Calculated properties

When a Cl atom (bonded to Nb; Cl-Nb 2.33 Å) of intact adsorbed NbCl5 on hydroxylated m-HfO2(-111) with terminal and bridging OH coverages of 2.3 and 2.3 nm⁻² (coverage 0.76 × 10¹⁴ cm⁻²) is calculated with r²SCAN ΔSCF on r²SCAN+rVV10 geometries (remark: not checked against measurements; a bond of the surface opens), the Cl 2p3/2 core-level shift vs. the mean of the 5 Cl atoms bonded to Nb in gas-phase NbCl5 is -2.28 eV, the ΔEIS(Cl 2p3/2) relative to Cl bonded to Nb in gaseous NbCl5, averaged over 5 such Cl atoms is -1.22 eV and the final-state (screening) contribution to the Cl 2p3/2 binding-energy shift relative to Cl bonded to Nb in gaseous NbCl5, averaged over 5 such atoms is -1.06 eV.